DFT results

| Crystal | Symmetry | observed | Method | Remark | Result |
|---|---|---|---|---|---|
| Li5NiCl8 | No. 65 | - | r2SCAN+U | - | calculated least direct gap 0.36 eV |
| Na6SrI8 | No. 225 | - | HSE06 hybrid DFT | - | calculated least direct gap 4.78 eV; calculated band gap with spin-orbit coupling 4.41 eV; calculated least direct gap with spin-orbit coupling 4.41 eV |
| ZrGeTe3Se | No. 36 | - | r2SCAN+rVV10 | - | calculated least direct gap 0.74 eV; calculated band gap with spin-orbit coupling 0.55 eV |
| La2PdPtO6 | C2/m | - | HSE06 hybrid DFT | - | calculated least direct gap 2.33 eV; calculated band gap with spin-orbit coupling 2.36 eV; calculated least direct gap with spin-orbit coupling 2.36 eV |
| magnesium cobalt hydride | No. 129 | band gap 2.0 eV (empty Mg p-states to valence band edge, X-ray absorption and emission) | HSE06 hybrid DFT | - | calculated least direct gap 2.58 eV; calculated band gap with spin-orbit coupling 1.32 eV |
| RbUCl5 | No. 15 | - | HSE06 hybrid DFT | - | calculated least direct gap 3.38 eV |
| FeV2S4 | No. 1 | - | r2SCAN meta-GGA | - | calculated least direct gap 0.21 eV |
| Rb2DyAcSe4 | No. 10 | - | HSE06 hybrid DFT | 4f levels left out | calculated least direct gap 2.94 eV |
| C32H18F4 | P-1 | - | HSE06 hybrid DFT | - | calculated least direct gap 2.74 eV; calculated band gap with spin-orbit coupling 2.58 eV |
| In(SeO3)Cl | No. 61 | - | HSE06 hybrid DFT | - | calculated least direct gap 5.01 eV; calculated band gap with spin-orbit coupling 5.01 eV |
| K2AcBiTe4 | No. 10 | - | r2SCAN+rVV10 | - | calculated least direct gap 1.85 eV; calculated band gap with spin-orbit coupling 1.05 eV |
| Ba5Cd2Sb5F | No. 63 | - | HSE06 hybrid DFT | - | calculated least direct gap 0.21 eV; calculated band gap with spin-orbit coupling 0.12 eV; calculated least direct gap with spin-orbit coupling 0.12 eV |
| Ca2CdNpO6 | No. 146 | - | HSE06 hybrid DFT | - | calculated least direct gap 3.93 eV |
| AlF3 | Cmcm | AlF3 (R-3c): band gap 11.0 eV (approximate value) | HSE06 hybrid DFT | - | calculated least direct gap 10.26 eV; calculated band gap with spin-orbit coupling 10.26 eV |
| manganese tetrathiomolybdate | No. 187 | - | HSE06 hybrid DFT | - | calculated least direct gap 1.24 eV |
| strontium zinc oxysulfide | No. 61 | - | r2SCAN meta-GGA | - | calculated least direct gap 3.07 eV |
| Cu2Mg(PO4)2 | No. 5 | - | r2SCAN+U | - | calculated least direct gap 2.13 eV |
| cubic strontium nickel molybdate | - | - | GW (G₀W₀@r2SCAN) | - | calculated least direct gap 2.60 eV; quasiparticle weight at valence top 0.64; quasiparticle weight at conduction bottom 0.74 |
| Ag(C6H4N2)2(NO3) | No. 5 | - | r2SCAN+rVV10 | - | calculated least direct gap 1.87 eV |
| LiPd(IO3)4 | No. 2 | - | HSE06 hybrid DFT | - | calculated least direct gap 2.36 eV |
| Ag2SbPS4 | Cm | - | HSE06 hybrid DFT | - | calculated least direct gap 2.01 eV; calculated band gap with spin-orbit coupling 1.90 eV; calculated least direct gap with spin-orbit coupling 1.97 eV |
| HgBeSe2 | No. 33 | - | HSE06 hybrid DFT | - | calculated least direct gap 1.92 eV; calculated band gap with spin-orbit coupling 1.79 eV; calculated least direct gap with spin-orbit coupling 1.79 eV |
| YCu5S4 | No. 71 | - | r2SCAN meta-GGA | - | calculated least direct gap 0.48 eV |
| C6H4Au2Cl6N2S2 | C2/c | - | HSE06 hybrid DFT | - | calculated least direct gap 2.46 eV; calculated band gap with spin-orbit coupling 2.50 eV; calculated least direct gap with spin-orbit coupling 2.52 eV |
| Ac4RhO7 | No. 12 | - | HSE06 hybrid DFT | - | calculated least direct gap 1.45 eV |
| C10H11NOS | No. 2 | - | HSE06 hybrid DFT | - | calculated least direct gap 4.82 eV; calculated band gap with spin-orbit coupling 4.80 eV |
| Sr2VS4 | No. 62 | - | HSE06 hybrid DFT | - | calculated least direct gap 1.30 eV |
| BiBr3 | C2/m | - | HSE06 hybrid DFT | - | calculated least direct gap 3.45 eV; calculated band gap with spin-orbit coupling 2.51 eV; calculated least direct gap with spin-orbit coupling 2.51 eV |
| Mg2P2Se6 | No. 148 | - | GW (G₀W₀@r2SCAN) | - | calculated least direct gap 3.61 eV; quasiparticle weight at valence top 0.78; quasiparticle weight at conduction bottom 0.79; calculated band gap with spin-orbit coupling 3.60 eV; calculated least direct gap with spin-orbit coupling 3.60 eV |
| CsCmTe4 | P4/nbm | - | HSE06 hybrid DFT | - | calculated least direct gap 0.99 eV; calculated band gap with spin-orbit coupling 0.74 eV |
| CaFeInO4 | No. 63 | - | r2SCAN+U | - | calculated least direct gap 2.09 eV |
| Cs2CdSnF6 | No. 123 | - | HSE06 hybrid DFT | - | calculated least direct gap 3.30 eV; calculated band gap with spin-orbit coupling 1.95 eV; calculated least direct gap with spin-orbit coupling 3.05 eV |